ZnNi2As2 [Pnnm, orthorhombic]
functional: r2SCAN+rVV10
cell volume per atom: 14 Å3/atom